DFT results

B2GP-PLYP-D3(BJ)//ωB97X-D3(BJ) gives the gas-phase ion-pair formation e⁻ + 4-FC6H4NH2 → C6H6N⁺ (SMILES Nc1cc[c]cc1) + F⁻ + e⁻ (parent molecule: 4-fluoroaniline) (remark: not checked against measurements) a thermochemical threshold energy at 0 K of 9.70 eV.